rhombohedral EuHg (#166) by PET-OMat-S (machine-learned potential) (remark: doubtful: it relaxed to a cell whose proportions differ from the given one's by over 8%) => polycrystalline transverse sound velocity 1.042 km s⁻¹, elastic-constant Debye temperature T_D 106.9 K
trigonal GeGaPSe (#156) by rev-vdW-DF2 => bulk elastic modulus 33 GPa